compound	space group	case	method	remark	γ_surf [J m-2]
PrMnSi	P4/nmm	(001) surface, ending in Pr over Si	r2SCAN	-	0.77
Ho2Cu2In	P4/mbm, No. 127	(110) face, terminated by a half layer of In, with Ho beneath	r2SCAN	-	1.41
YTa3N6	P21/m	(10-1) surface, ending in N over Ta	r2SCAN	-	1.62
Sr2Ru3O8	C2/m, No. 12	(100) face, Sr-terminated, with 4 O beneath	r2SCAN	The ionisation energy lies outside the usual range, so it may be wrong	0.91
Nb4B3C2	Cmcm, No. 63	(010) face, NbC-terminated, with NbC and Nb beneath	r2SCAN	-	1.57
C18H28Cl4N4O10S2Zn	P-1, No. 2	(100) face, H-terminated, with H (out of CH2), a half layer of H, C, CH (out of CH2) and H beneath	r2SCAN+rVV10	-	0.13
KSmP4O12	C2/c, No. 15	(110) face, O-terminated, with Sm beneath	r2SCAN	-	0.57
Li2CoSiO4	Pna21	(210) surface, ending in 2 Li over 2 O	r2SCAN+U	-	0.90
CdSiN2	I-42d, No. 122	(110) face, N-terminated, with CdSi beneath	r2SCAN	-	1.99
Ba2ZnO3	C2/c, No. 15	(010) face, terminated by a half layer of Zn4O2, with Ba2O3 beneath	r2SCAN	-	0.75
EuAsO4	I41/amd, No. 141	(101) face, Eu-terminated, with 2 O beneath	r2SCAN	-	0.99
PuPd2Si2	I4/mmm, No. 139	(101) face, terminated by a half layer of Pu, with Pd beneath	r2SCAN	-	1.57